DFT results

Crystal; Symmetry; System; Functional; Remark; Formation energy [eV]
TiSi3TaC5; P3m1, No. 156; V_Ti^0 center, 40-atom cell, from the pure elements; SOGGA11; -; 6.75
Al3P2As; Pm; neutral P-on-Al antisite (site 3 of 6), 48-atom cell, from the pure elements; PBEsol; -; 2.84
Nb8RuAl3C4; Imm2; neutral Nb vacancy (site 2 of 4), 32-atom cell, from the pure elements; r2SCAN; -; 3.70
BaSn2O3; Pca21; neutral Sn vacancy (site 2 of 2), 24-atom cell, from the pure elements; TM; doubtful: it includes the strain energy of another functional's geometry; 2.49
VSiSb; P4/nmm, No. 129; N_i^0 center, 24-atom cell, from the pure elements; HSE06; doubtful: it includes the strain energy of another functional's geometry; 2.31
LaZnAl2Si (lanthanum zinc aluminum silicide); I4mm, No. 107; La_Al^0 center, 25-atom cell, from the pure elements; HSE06; doubtful: it includes the strain energy of another functional's geometry; 1.85
Hf3Zr7Ga3Sb3 (hafnium zirconium gallium antimonide); P-62m, No. 189; Zr_Hf^0 center, 32-atom cell, from the pure elements; SG4; doubtful: it includes the strain energy of another functional's geometry; -0.32
manganese dioxide; Pnnm, No. 58; F_i^0 center, 24-atom cell, from the pure elements; TM; doubtful: it includes the strain energy of another functional's geometry; 2.91
Mg3AuAg2; P-3m1; neutral Mg vacancy (next to 7 Ag and 1 Au), 36-atom cell, from the pure elements; r2SCAN; -; 1.36
Cd3ZnSSe3; Pm; neutral Zn vacancy, 32-atom cell, from the pure elements; HSE06; doubtful: it includes the strain energy of another functional's geometry; 4.59
Ce-Ag-Cd compound CeAgCd2; Fm-3m, No. 225; Ag_Cd^0 center, 32-atom cell, from the pure elements; MACE-MPA-0 (machine-learned potential); -; 0.16
RhZnSb (rhodium zinc antimonide); F-43m, No. 216; V_Rh^0 center, 24-atom cell, from the pure elements; PBEsol; -; 1.14
Nb-Cr-Ga compound NbCr4Ga; F-43m, No. 216; Cr_Ga^0 center, 24-atom cell, from the pure elements; AM05; doubtful: it includes the strain energy of another functional's geometry; 1.06
TiPtAuCu; I-4m2; neutral Au vacancy, 32-atom cell, from the pure elements; r²SCAN+SOC; doubtful: it includes the strain energy of another functional's geometry; 1.57
Zr3NbGa2C2 (zirconium niobium gallium carbide); P3m1, No. 156; V_C^0 center (next to 6 Zr), 32-atom cell, from the pure elements; PBEsol; -; 2.99
Ca6YSe8 (calcium yttrium selenide); Fm-3m, No. 225; V_Se^0 center (6-fold site), 30-atom cell, from the pure elements; PET-MAD-S 1.6 (machine-learned potential); -; 2.40